GGA-PBEsol predicts that MnP-type FeP (space group Pnma) (+1% biaxial strain in the (010) plane) has a net moment of 0.00 μB per atom.

LDA gives SiCO4 (space group Cmmm, No. 65) a lattice constant a of 5.829 Å and a density of 4.110 g/cm³.

LDA gives the sodium lanthanum titanium oxide NaLaTi2O6 (space group Pmm2, No. 25) a calculated smallest direct gap of 2.097 eV.

r²SCAN gives Pb3Se2Te (space group C2/m, No. 12) (Immm order) a volume of 31.3 Å³ per atom.